According to DFT-PBEsol, Ca4Pt3(0001) in R-3m, #166 (7.9 Å film) has a calculated energy band gap of 0.00 eV.
At the SevenNet-l3i5 (machine-learned potential) level, LaMnSbO6 in P312, #149 shows a bulk modulus of 130 GPa.